polar o-HfO$_2$ with 6.25% of the cations replaced by B and 1.56% of the O sites left vacant as compensation, zero stress, single Hf$_{30}$B$_2$O$_{63}$ SQS, lowest-energy unconstrained switching path found, 32 f.u. reversed by HSE06 on r2SCAN+rVV10 geometries => calculated energy gap (at the transition state) 5.43 eV
Pca21-phase Hf$_{0.5}$Zr$_{0.5}$O$_2$ doped with 6.25% La and 3.12% Ge (cation-site basis) and containing 1.56% compensating O vacancies (O-site basis), no applied stress, one SQS realization with cell contents Zr$_{15}$Hf$_{14}$La$_2$GeO$_{63}$ by DFT (PBEsol) (remark: not checked against measurements) => calculated energy gap (counting any defect levels) 3.16 eV
tetragonal (P42/nmc) ZrO2 with Be on 3.12% of the cation sites and compensating vacancies on 1.56% of the O sites, stress-free, one quasi-random Zr31BeO63 cell by r2SCAN meta-GGA (remark: not checked against measurements) => calculated energy gap (counting any defect levels) 4.50 eV
Y-Nb co-doped Pbcn HfO$_2$ (6.25 cat.% Y, 6.25 cat.% Nb), no applied stress, one SQS realization with cell contents Hf$_{28}$Y$_2$Nb$_2$O$_{64}$ by DFT-LDA (remark: not checked against measurements) => calculated energy gap (counting any defect levels) 3.68 eV
nitrogen-doped polar orthorhombic ZrO$_2$ (space group Pca2_1), N on 3.12% of anion sites, compensating V_O on 1.56% of O sites, epitaxial (111) film, in-plane biaxial strain of 0%, Zr$_{32}$O$_{61}$N$_2$ supercell by r2SCAN+rVV10 (remark: not checked against measurements) => calculated energy gap (counting any defect levels) 3.67 eV
SrTiO$_3$ (perovskite, 8 f.u. cell, 5 Sn in place of Ti), one quasirandom arrangement, vanishing stress tensor, sp. gr. P1 by DFT (PBEsol) (remark: not checked against measurements) => calculated energy gap 2.86 eV
polar o-ZrO$_2$ with 3.12% of the cations replaced by Ba and 1.56% of the O sites left vacant as compensation, ε$_{xx}$ = ε$_{yy}$ = +3% referred to the polar phase's (111) plane, this phase's own lowest-energy orientation, one SQS realization, Zr$_{31}$BaO$_{63}$ by r2SCAN meta-GGA (remark: not checked against measurements) => calculated energy gap (counting any defect levels) 4.23 eV
tetragonal (P42/nmc) ZrO2 with Y on 12.5% of the cation sites, Si on 6.25% of the cation sites and compensating vacancies on 3.12% of the O sites, stress-free, one quasi-random Zr26Y4Si2O62 cell by HSE06 on r2SCAN+rVV10 geometries (remark: not checked against measurements) => calculated energy gap (counting any defect levels) 5.54 eV